compound	space group	method	result
Na3ThF7	Cm	r2SCAN meta-GGA	electrons per atom (filled shells, Th 6d) 1.1; band centre from the valence band top (filled shells, Th 6d) -2.07 eV; electrons per atom (filled shells, Th 5f) 0.6; band centre from the valence band top (filled shells, Th 5f) -1.19 eV; electrons per atom (filled shells, F 2p) 5.6; band centre from the valence band top (filled shells, F 2p) -1.16 eV
yavapaiite-type BaHf(PO4)2	-	r2SCAN meta-GGA	elastic constant (C46) -12.9 GPa
BaPdP2O7	Pnma	r2SCAN meta-GGA	nearest neighbours (P–O) 1.48 Å; nearest neighbours (Pd–O) 2.01 Å; nearest neighbours (Ba–O) 2.62 Å
Cs2TcI4Br2	C2/m	r2SCAN+rVV10	net moment 0.0 μB/atom
C14H24N2O16S2	P-1	r2SCAN+rVV10	volume 9 Å³/atom
ordered Sr0.5Ca3.5Mn3TiO12	Amm2	r2SCAN+U	hole mass (along b) 1.1 m_e; hole mass (along c) 1.3 m_e
Tutton salt K2Zn(SeO4)2·6H2O	-	r2SCAN meta-GGA	quadrupole coupling size (Zn) 12.3 MHz; highest NQR line (Zn) 3.69 MHz; field gradient Vzz (Se) -1.65 ×10²¹ V/m²; field gradient's asymmetry (Se) 0.67
LaMgNiAl	Amm2	r2SCAN meta-GGA	shear modulus 37.4 GPa; Young's modulus 94.2 GPa; Poisson ratio 0.26; density 5.05 g/cm³; hydrostatic bulk modulus 64.6 GPa; universal anisotropy index 0.56
Ra2ScNpO6	Fm-3m	r2SCAN+U	net moment 0.0 μB/atom
Nb4InC2O	P-6m2	r2SCAN meta-GGA	unscreened plasma energy of free electrons 4.66 eV; least unscreened plasma energy over polarisations 2.08 eV; lowest plasmon 17.52 eV; plasmonic quality −ε1/ε2 at 633 nm 0.00; sunlight absorbed by an opaque piece 42 %; daylight through a 10 nm film 28 %
Ca2ZrVO6	C2/m	HSE06 hybrid DFT	calculated least direct gap 2.60 eV
Mg2PtGa2	C2/m	r2SCAN meta-GGA	nearest neighbours (Pt–Ga) 2.49 Å; nearest neighbours (Ga–Ga) 2.51 Å; nearest neighbours (Mg–Ga) 2.73 Å; nearest neighbours (Mg–Pt) 2.77 Å
Cs2MnTe3	Cmcm	r2SCAN+rVV10	states at the Fermi level 0.50 per eV per atom
Cs2UI5Cl	I4mm	r2SCAN+U	quadrupole coupling size (Cl) 4.52 MHz; highest NQR line (Cl) 2.29 MHz
Zn2Sn	Imm2	r2SCAN meta-GGA	mean Bader charge (Zn) -0.03 e; mean Bader charge (Sn) 0.05 e
Mg2FeRh3	P4/mmm	r2SCAN meta-GGA	nearest neighbours (Fe–Rh) 2.58 Å; nearest neighbours (Mg–Rh) 2.65 Å
CaReO4	Pbcn	r2SCAN meta-GGA	other spins edge below the valence band top 2.98 eV; other spins edge above the conduction band bottom 0.22 eV
DyCuSi	P63/mmc	r2SCAN meta-GGA	interband ε2 (3 eV) 7.5; interband ε2 (5 eV) 11
HgCd5Br12	C2/m	r2SCAN+rVV10	energy above hull 4 meV/atom; cohesive energy 2.36 eV/atom; density 5.51 g/cm³; formation energy with spin-orbit coupling -0.955 eV/atom
Ag5AuF6	C2/m	HSE06 hybrid DFT	calculated least direct gap 2.15 eV; calculated band gap with spin-orbit coupling 1.76 eV; calculated least direct gap with spin-orbit coupling 2.15 eV
La2CoRh	Amm2	r2SCAN meta-GGA	nearest neighbours (Co–Rh) 2.65 Å; nearest neighbours (La–Rh) 2.94 Å; nearest neighbours (La–Co) 2.98 Å
ScCo2P2	I4/mmm	r2SCAN meta-GGA	quadrupole coupling size (Co) 14.6 MHz; highest NQR line (Co) 3.07 MHz; field gradient Vzz (P) 4.43 ×10²¹ V/m²; field gradient's asymmetry (P) 0.00
Cs3Ca2At2Br5	I4/mmm	r2SCAN+rVV10	volume 41 Å³/atom
Y2Rh3Al5	Cmc21	r2SCAN meta-GGA	nearest neighbours (Rh–Al) 2.50 Å; nearest neighbours (Y–Rh) 2.68 Å